Computed values

Within r²SCAN+U+rVV10, V2O5H3 in Cm is found to have a valence band DOS mass of 7.9 m_0, a Nv at 300 K of 5.6e+20 per cm³ and a splitting between the top valence band and the next same-spin band of 0.13 eV. Within r²SCAN+rVV10, Li2C2O2N8·4H2O in P-1 is found to have a valence band DOS mass of 6.3 m_0, a Nv at 300 K of 4e+20 per cm³ and an energy separation between the two highest valence bands of 0.62 eV. HfTeS4 in C2/m was studied in r²SCAN+rVV10, where its valence band DOS mass equals 0.37 m_0, its Nv at 300 K equals 5.7e+18 per cm³ and its energy separation between the two highest valence bands equals 1.03 eV. ZnPbO2 in Pmn21 was studied in r²SCAN+rVV10, where its valence band DOS mass equals 3.9 m_0, its Nv at 300 K equals 1.9e+20 per cm³ and its energy separation between the two highest valence bands equals 0.26 eV. KC6O3NH2Cl2 in P-1 was studied in r²SCAN+rVV10, where its valence band DOS mass equals 4.0 m_0, its Nv at 300 K equals 2e+20 per cm³ and its energy separation between the two highest valence bands equals 0.00 eV. InMnCl3 in C2/m was studied in r²SCAN+U+rVV10, where its valence band DOS mass equals 5.8 m_0, its Nv at 300 K equals 3.5e+20 per cm³ and its splitting between the top valence band and the next same-spin band equals 0.00 eV. MnTcCl6 in C2 was studied in r²SCAN+U+rVV10, where its valence band DOS mass equals 16 m_0, its Nv at 300 K equals 1.7e+21 per cm³ and its splitting between the top valence band and the next same-spin band equals 0.01 eV. Within r²SCAN+rVV10, YPoBr in Pmmn is found to have a valence band DOS mass of 0.80 m_0, a Nv at 300 K of 1.8e+19 per cm³ and an energy separation between the two highest valence bands of 0.73 eV. BSCl in Pnma was studied in r²SCAN+rVV10, where its valence band DOS mass equals 3.0 m_0, its Nv at 300 K equals 1.3e+20 per cm³ and its energy separation between the two highest valence bands equals 0.00 eV. PuHgI3 in P-1 was studied in r²SCAN+rVV10, where its valence band DOS mass equals 4.7 m_0, its Nv at 300 K equals 2.5e+20 per cm³ and its splitting between the top valence band and the next same-spin band equals 0.00 eV. Within r²SCAN+rVV10, SnTiF6 in P2/c is found to have a valence band DOS mass of 4.7 m_0, a Nv at 300 K of 2.6e+20 per cm³ and an energy separation between the two highest valence bands of 0.00 eV. Within r²SCAN+rVV10, Tl2PbSiO4 in Pmn21 is found to have a valence band DOS mass of 1.4 m_0, a Nv at 300 K of 4.1e+19 per cm³ and an energy separation between the two highest valence bands of 0.69 eV. Within r²SCAN+rVV10, Ag2PbF6 in P-1 is found to have a valence band DOS mass of 8.7 m_0, a Nv at 300 K of 6.4e+20 per cm³ and a splitting between the top valence band and the next same-spin band of 0.01 eV. Within r²SCAN+rVV10, monoclinic As2Se3 in P21/c is found to have a valence band DOS mass of 1.9 m_0, a Nv at 300 K of 6.6e+19 per cm³ and an energy separation between the two highest valence bands of 0.16 eV. Within r²SCAN+rVV10, manganese thiocyanate in C2/m is found to have a valence band DOS mass of 12 m_0, a Nv at 300 K of 1e+21 per cm³ and a splitting between the top valence band and the next same-spin band of 0.20 eV. Zn2O2F4 in C2/m was studied in r²SCAN+rVV10, where its valence band DOS mass equals 13 m_0, its Nv at 300 K equals 1.2e+21 per cm³ and its splitting between the top valence band and the next same-spin band equals 0.13 eV. Within r²SCAN+rVV10, ordered Mg0.5Cd0.5Br2 in C2/m is found to have a valence band DOS mass of 3.8 m_0, a Nv at 300 K of 1.9e+20 per cm³ and an energy separation between the two highest valence bands of 0.02 eV. Within r²SCAN+rVV10, Zn3In2F8 in C2/m is found to have a valence band DOS mass of 2.8 m_0, a Nv at 300 K of 1.2e+20 per cm³ and an energy separation between the two highest valence bands of 1.15 eV. Within r²SCAN+rVV10, Bi5LaO9 in Cm is found to have a valence band DOS mass of 8.4 m_0, a Nv at 300 K of 6.1e+20 per cm³ and an energy separation between the two highest valence bands of 0.18 eV. RhNaBr4 in C2/m was studied in r²SCAN+rVV10, where its valence band DOS mass equals 3.9 m_0, its Nv at 300 K equals 1.9e+20 per cm³ and its energy separation between the two highest valence bands equals 0.37 eV. ScPSe2S2 in P-1 was studied in r²SCAN+rVV10, where its valence band DOS mass equals 2.6 m_0, its Nv at 300 K equals 1e+20 per cm³ and its energy separation between the two highest valence bands equals 0.17 eV. Within r²SCAN+rVV10, Cd2CP2O6Cl2·5H2O in P-1 is found to have a valence band DOS mass of 10 m_0, a Nv at 300 K of 8.1e+20 per cm³ and an energy separation between the two highest valence bands of 0.00 eV. PuSeI in Pmmn was studied in r²SCAN+rVV10, where its valence band DOS mass equals 4.8 m_0, its Nv at 300 K equals 2.6e+20 per cm³ and its splitting between the top valence band and the next same-spin band equals 0.01 eV. bismuth diselenide in P1 was studied in r²SCAN+rVV10, where its valence band DOS mass equals 1.6 m_0, its Nv at 300 K equals 5e+19 per cm³ and its energy separation between the two highest valence bands equals 0.27 eV. Within r²SCAN+rVV10, ZnSbI in Cmcm is found to have a valence band DOS mass of 0.55 m_0, a Nv at 300 K of 1e+19 per cm³ and an energy separation between the two highest valence bands of 1.10 eV. NaH2PO2 in C2/m was studied in r²SCAN+rVV10, where its valence band DOS mass equals 6.4 m_0, its Nv at 300 K equals 4e+20 per cm³ and its energy separation between the two highest valence bands equals 0.13 eV. PaDySe4 in C2/m was studied in r²SCAN+rVV10, where its valence band DOS mass equals 0.77 m_0, its Nv at 300 K equals 1.7e+19 per cm³ and its energy separation between the two highest valence bands equals 0.68 eV. VFe2Se3 in P21/m was studied in r²SCAN+rVV10, where its valence band DOS mass equals 1.2 m_0, its Nv at 300 K equals 3.2e+19 per cm³ and its splitting between the top valence band and the next same-spin band equals 0.13 eV. BaSe2O5 in C2/c was studied in r²SCAN+rVV10, where its valence band DOS mass equals 3.2 m_0, its Nv at 300 K equals 1.4e+20 per cm³ and its energy separation between the two highest valence bands equals 0.38 eV. Within r²SCAN+U+rVV10, Fe2InI6Cl2 in P1 is found to have a valence band DOS mass of 2.0 m_0, a Nv at 300 K of 7.2e+19 per cm³ and a splitting between the top valence band and the next same-spin band of 0.31 eV. Within r²SCAN+U+rVV10, Tl2CuCoO4 in Fddd is found to have a valence band DOS mass of 2.4 m_0, a Nv at 300 K of 9.2e+19 per cm³ and a splitting between the top valence band and the next same-spin band of 0.16 eV. Ti3Se4 in C2/m was studied in DFT-HSE06, where its valence band DOS mass equals 2.3 m_0 and its Nv at 300 K equals 8.8e+19 per cm³.